Compound, Functional, Cu–I distance in the product (broken bond) [angstrom], MBO(Cu···I) for the cleaved bond in the product, Length of the newly formed Cu–Si bond in the product [angstrom], Mayer bond order (MBO) of the newly formed Cu–Si bond in the product, Length of the newly formed Si–I bond in the product [angstrom], Mayer bond order (MBO) of the newly formed Si–I bond in the product
vapor-phase SiCl2 insertion into a bond of CuI producing Cu(SiCl2I), ωB97X-D3(BJ), 3.85, 0.05, 2.23, 1.04, 2.43, 1.14